DFT results

According to PET-OMat-S (machine-learned potential), ordered W₀.₅Mo₀.₅O₃ in #99 ((001) plane strained biaxially by -1.6%) has an average volume per atom of 14.1 Å³ per atom.

According to r2SCAN+rVV10, ordered Si₀.₅Ge₀.₁₂₅Sn₀.₃₇₅ in #8 has an average volume per atom of 25.4 Å³ per atom.